Calculated properties

- V3W6Cr2 (space group #12): PBEsol Debye characteristic temperature from elastic data 397.8 K
- Mg8Au3Sn2 (space group #65): MACE-MPA-0 (machine-learned potential) volume per atom 23.0 A^3/atom
- Sc2PBi (space group #166), La_{Sc}, 1-in-14 replacement: HSE06 average DOS within approximately ±0.4 eV of the Fermi level 0.245 states/eV per atom
- InAlSe2 (space group #140): r²SCAN average DOS within approximately ±0.2 eV of the Fermi level 0.075 states/eV per atom